Computed values

formula  space group  functional  calculated band gap [eV]
Ti$_{2}$MoPb  #123  DFT-r2SCAN  0.00
BeAl$_{2}$SiN$_{4}$  #121  DD-r2SCANH  5.72
HgInAsSe  #160  DFT-r2SCAN  0.00
ZnInAsTe  #160  DD-RSH-CAM with spin-orbit coupling  1.01